DFT results

Formula	Space group	System	Functional	Remark	Result
Cd2SeS	P3m1	1 + 1 superlattice	TASK	-	computed band gap 2.22 eV
BrC$_2$ClLa$_2$N$_4$	P$\bar{1}$, triclinic	SL with (m, n) = (2, 2)	GGA-PBEsol	doubtful	electron effective mass 1.86 electron masses
AuCu$_2$Fe$_2$NiPt$_2$	P$\bar{4}$m2, tetragonal	SL with (m, n) = (2, 2)	r2SCAN+rVV10	-	magnetic moment 0.99 μB per atom
As$_2$Mg$_2$PSbSn$_2$	P1, triclinic	SL with (m, n) = (2, 2)	r²SCAN	-	formation energy -0.34 eV per atom
Sc2AuTl	P4/mmm	-	SevenNet-l3i5 (machine-learned potential)	-	formation energy -0.54 eV per atom
Ag$_2$AlInSe$_4$	P2$_1$, monoclinic	SL with (m, n) = (2, 2)	r²SCAN	-	computed band gap 0.00 eV
AgInSSe	Pc, monoclinic	SL with (m, n) = (2, 2)	r²SCAN	-	density 5.243 g/cm³; mean distance to the nearest neighbour 2.499 Å; lattice constant a 7.256 Å; lattice constant b 8.462 Å; lattice constant c 7.317 Å; β of the conventional cell 109.8 °
CoGeSm	P4/nmm, tetragonal	-	GGA-PBEsol	-	density of states within about 0.4 eV of the Fermi level 3.033 states/eV per atom; spin polarisation near the Fermi level 76.48 %; largest spin moment on one atom 5.494 μB
MgN$_3$PZn	Cm, monoclinic	SL with (m, n) = (1, 1)	r²SCAN	-	electron effective mass 0.35 electron masses
KRuO3	Pm-3m	-	BLYP	-	density of states within about 0.4 eV of the Fermi level 0.755 states/eV per atom
K$_2$Na$_2$PoTe	P4mm, tetragonal	SL with (m, n) = (1, 1)	r²SCAN	-	onset of strong absorption (10 per μm) 3.272 eV; reflectance at 589 nm 16.71 %; refractive index at 589 nm 2.383; extinction coefficient at 589 nm 0.007; refractive index at 193 nm 1.204; extinction coefficient at 193 nm 1.573
GePd$_2$Pt$_2$Si	P4mm, tetragonal	SL with (m, n) = (1, 1)	sX-LDA	-	computed band gap 0.00 eV